When CrKLiSe4Ti (P2/m) is calculated with PBEsol+DMFT, the maximum long-time d-shell magnetic moment in the paramagnetic phase is 3.286 Bohr magnetons and the maximum instantaneous local moment of a d shell is 3.490 Bohr magnetons.

We ran PBEsol+DMFT on a neutral O vacancy in ZnMnAsO (P4mm) (32-atom cell) and found that its maximum long-time d-shell magnetic moment in the paramagnetic phase is 4.666 Bohr magnetons and its maximum instantaneous local moment of a d shell is 4.700 Bohr magnetons.

We ran PBEsol+DMFT on substitutional Mo on the Co site (MoCo) in β-AlCo (substitution level 1/16) and found that its maximum long-time d-shell magnetic moment in the paramagnetic phase is 0.332 Bohr magnetons and its maximum instantaneous local moment of a d shell is 1.691 Bohr magnetons.

We ran PBEsol+DMFT on Pt substituting for Au in TiCo4Au (F-43m) (1 in 4) and found that its maximum long-time d-shell magnetic moment in the paramagnetic phase is 0.709 Bohr magnetons and its maximum instantaneous local moment of a d shell is 1.622 Bohr magnetons.

We ran PBEsol+DMFT on NbMo3Fe8 (P3m1) and found that its maximum long-time d-shell magnetic moment in the paramagnetic phase is 0.567 Bohr magnetons and its maximum instantaneous local moment of a d shell is 1.883 Bohr magnetons.

When AlNi5(10-10) (P-62m) (t_film = 11.2 Å) is calculated with PBEsol+DMFT, the maximum long-time d-shell magnetic moment in the paramagnetic phase is 0.439 Bohr magnetons, the maximum instantaneous local moment of a d shell is 1.020 Bohr magnetons and the mass enhancement m*/m is 2.165.

When tau-AlMn is calculated with PBEsol+DMFT, the maximum long-time d-shell magnetic moment in the paramagnetic phase is 2.499 Bohr magnetons and the maximum instantaneous local moment of a d shell is 2.920 Bohr magnetons.

We ran PBEsol+DMFT on the (101) surface of Ta4NiP (P4/mcc) (3.8 Å film) and found that its maximum long-time d-shell magnetic moment in the paramagnetic phase is 0.053 Bohr magnetons, its maximum instantaneous local moment of a d shell is 1.056 Bohr magnetons and its mass enhancement m*/m is 1.039.

When Hf substituting for Ta in Ta2Nb2CrC5 (R-3m) (1 in 8) is calculated with PBEsol+DMFT, the maximum long-time d-shell magnetic moment in the paramagnetic phase is 1.635 Bohr magnetons and the maximum instantaneous local moment of a d shell is 2.395 Bohr magnetons.

When Li substituting for Ni (site 3 of 3) in FeNi6 (I4/mmm) (16.7% Li) is calculated with PBEsol+DMFT, the maximum long-time d-shell magnetic moment in the paramagnetic phase is 2.145 Bohr magnetons and the maximum instantaneous local moment of a d shell is 2.563 Bohr magnetons.

When Co5NiS8 (I-4m2) is calculated with PBEsol+DMFT, the maximum long-time d-shell magnetic moment in the paramagnetic phase is 0.460 Bohr magnetons and the maximum instantaneous local moment of a d shell is 1.565 Bohr magnetons.

We ran PBEsol+DMFT on AsCoTi (Pnma) and found that its maximum long-time d-shell magnetic moment in the paramagnetic phase is 0.069 Bohr magnetons, its maximum instantaneous local moment of a d shell is 1.625 Bohr magnetons and its mass enhancement m*/m is 1.303.